[r2SCAN+rVV10] monoclinic Bi4Br2Ru (space group C2/m): electron mass (at 16° from the normal to the ab plane) = 0.31 m_e, electron mass (along b) = 0.58 m_e, electron mass (at 16° from a) = 2.2 m_e